Computed values

(C4H4N2)(C6H2O2F4) in P-1, No. 2 / r²SCAN+rVV10 / nearest neighbours (H–O): 1.01 Å / nearest neighbours (C–H): 1.08 Å / nearest neighbours (C–N): 1.33 Å / nearest neighbours (C–F): 1.34 Å / nearest neighbours (C–O): 1.34 Å
LaMg9Zn3 in C2/m, No. 12 / r²SCAN / field gradient Vzz (La): -2.47 ×10²¹ V/m² / field gradient's asymmetry (La): 0.05 / quadrupole coupling size (La): 12.3 MHz / highest NQR line (La): 2.64 MHz